First-principles data

PBE gives the (100) face of Th2S3-type Ti₂O₃ (15.8 Å film) a work function φ of 4.66 eV. Measurements on Ti2O3 (R-3c) find a work function of 3.9 eV (single crystal, (10-12) face, UHV cleaved). HSEsol predicts that ordered AlP₀.₅As₀.₅ (space group R3m) has a theoretical direct band gap of 2.848 eV. PET-OMat-S (machine-learned potential) gives the (100) face of orthorhombic NiGe (10.7 Å film) a surface energy γ of 1.63 J/m2. HSE06 gives the (112̄0) face of B₂NP (space group R3m) (7.2 Å film) an electron affinity of 4.41 eV. WC gives KBi₂ (space group I4₁/amd) (under +3.6% of biaxial strain in the (001) plane) (remark: doubtful) a N(E) within ~0.4 eV of E_F of 0.516 states/eV per atom. PBE+D3 predicts that a (001) film of CsI (about 12 Å thick, with Ag for the outermost Cs) has an electron affinity of 5.57 eV. LDA gives the (11-20) surface of Ga5PAs4 (space group R3m) (4.0 Å film) (remark: doubtful: it includes the strain energy of another functional's geometry) a surface energy γ of 0.67 J/m2. r2SCAN gives the (112̄0) face of AlB2-type ThAl₂ (6.6 Å film) a N(E) within ~0.2 eV of E_F of 0.936 states/eV per atom.